(100) tetragonal GaNiZr4 surface (space group I422, no. 97), slab thickness = 10.0 Å by MACE-MPA-0 (machine-learned potential) => surface energy σ 1.80 J/m2
(010) orthorhombic OTi6 surface (space group Cmmm, no. 65), slab thickness = 8.1 Å by DFT-PBEsol => surface energy σ 2.73 J/m2
(100) monoclinic AgCu9 surface (space group C2/m, no. 12), slab thickness = 4.0 Å by r²SCAN+D4 (remark: doubtful: it includes the strain energy of another functional's geometry) => surface energy σ 2.11 J/m2
(11-20) hexagonal GeRhTi surface (space group P6_3/mmc, no. 194), slab thickness = 8.6 Å by r²SCAN+D3(BJ) => surface energy σ 2.21 J/m2
(001) tetragonal Co4Rh surface (space group I4/mmm, no. 139), slab thickness = 8.7 Å by BEEF-vdW (remark: doubtful: it includes the strain energy of another functional's geometry) => surface energy σ 2.42 J/m2
(001) orthorhombic Mo5NbW6 surface (space group Immm, no. 71), slab thickness = 13.4 Å by PET-OMAD-S (machine-learned potential) => surface energy σ 3.27 J/m2
(101) tetragonal Ga3Ir2Pd surface (space group P4/mmm, no. 123), slab thickness = 11.2 Å by DFT-r2SCAN => surface energy σ 1.76 J/m2
(110) orthorhombic Ca2Pd3 surface (space group Cmce, no. 64), slab thickness = 9.4 Å by r²SCAN+rVV10 => surface energy σ 1.38 J/m2
(101) tetragonal Au4Ti surface (space group I4/m, no. 87), slab thickness = 13.5 Å by DFT-PBEsol => surface energy σ 1.73 J/m2
AgCu2Al4 (space group R-3m), (0001) surface, 15.3 Å film by DFT-HSE06 (remark: doubtful: it includes the strain energy of another functional's geometry) => surface energy σ 0.75 J/m2
(11-20) hexagonal BaCeN2 surface (space group P6_3/mmc, no. 194), slab thickness = 5.5 Å by DFT-PBEsol => surface energy σ 0.94 J/m2
(001) orthorhombic Hf2IrPd surface (space group Cmcm, no. 63), slab thickness = 8.6 Å by N12 (remark: doubtful: it includes the strain energy of another functional's geometry) => surface energy σ 1.97 J/m2
(010) monoclinic PtSc2Sn surface (space group P2_1/m, no. 11), slab thickness = 8.8 Å by DFT-PBEsol => surface energy σ 1.44 J/m2
(110) monoclinic BiC4Y8 surface (space group C2/m, no. 12), slab thickness = 10.4 Å by DFT-r2SCAN => surface energy σ 1.20 J/m2
(101) tetragonal CaPd4Sn2 surface (space group I4/mcm, no. 140), slab thickness = 8.7 Å by PET-OMat-S (machine-learned potential) => surface energy σ 0.96 J/m2
(101) tetragonal Si3VW4 surface (space group I4/mcm, no. 140), slab thickness = 8.6 Å by DFT-r2SCAN => surface energy σ 2.53 J/m2
(001) orthorhombic B3NbSc surface (space group Cmcm, no. 63), slab thickness = 6.2 Å by DFT-r2SCAN => surface energy σ 3.32 J/m2
(100) tetragonal Ir8Ni surface (space group I4/mmm, no. 139), slab thickness = 8.1 Å by N12 => surface energy σ 3.12 J/m2
(010) orthorhombic Pb3SeTe2 surface (space group Pmmn, no. 59), slab thickness = 12.7 Å by PET-OMAD-S (machine-learned potential) => surface energy σ 0.17 J/m2
(010) orthorhombic La2N4W surface (space group Fddd, no. 70), slab thickness = 13.3 Å by DFT-PBEsol => surface energy σ 1.37 J/m2
(110) rock-salt PbPo surface, slab thickness = 13.9 Å by LDA+SOC (remark: doubtful: it includes the strain energy of another functional's geometry) => surface energy σ 0.34 J/m2
(100) tetragonal Ga3RhSr surface (space group I4mm, no. 107), slab thickness = 13.0 Å by DFT-PBEsol (remark: doubtful: the cell's symmetry or starting geometry may have kept it from a lower structure) => surface energy σ 1.05 J/m2
(010) monoclinic Se6Sn5 surface (space group C2/m, no. 12), slab thickness = 12.3 Å by DFT-HSE06 (remark: doubtful: it includes the strain energy of another functional's geometry) => surface energy σ 0.35 J/m2
(10-10) trigonal CuPt2Si2Sr surface (space group P-3m1, no. 164), slab thickness = 14.4 Å by DFT-HSE06 (remark: doubtful: it includes the strain energy of another functional's geometry) => surface energy σ 1.64 J/m2
Rb2TeCl6 (space group I4/m), (101) surface, 17.7 Å film by mBEEF (remark: doubtful: it includes the strain energy of another functional's geometry) => surface energy σ 0.09 J/m2
Sc4CS3 (space group I4/mmm), (100) surface, 7.6 Å film by HISS (remark: doubtful: it includes the strain energy of another functional's geometry) => surface energy σ 0.65 J/m2
(10-10) rhombohedral Ni4Sc3Y surface (space group R-3m, no. 166), slab thickness = 6.4 Å by DFT-r2SCAN => surface energy σ 1.61 J/m2
(11-20) rhombohedral Co2LaRu surface (space group R3m, no. 160), slab thickness = 8.3 Å by r²SCAN+rVV10 (remark: doubtful: it includes the strain energy of another functional's geometry) => surface energy σ 1.84 J/m2
(110) cubic AlMgNiPt surface (space group F-43m, no. 216), slab thickness = 17.0 Å by DFT-HSE06 (remark: doubtful: it includes the strain energy of another functional's geometry) => surface energy σ 1.30 J/m2
(100) orthorhombic AlAs5BGa3 surface (space group Imm2, no. 44), slab thickness = 7.7 Å by PBEsol+D3(BJ) (remark: doubtful: it includes the strain energy of another functional's geometry) => surface energy σ 1.02 J/m2
(11-20) hexagonal Hf4InMgN2 surface (space group P-6m2, no. 187), slab thickness = 4.8 Å by DFT-HSE06 (remark: doubtful: it includes the strain energy of another functional's geometry) => surface energy σ 1.83 J/m2
(010) monoclinic PtSr2Zn surface (space group P2_1/m, no. 11), slab thickness = 8.8 Å by HSE12 (remark: doubtful: it includes the strain energy of another functional's geometry) => surface energy σ 0.59 J/m2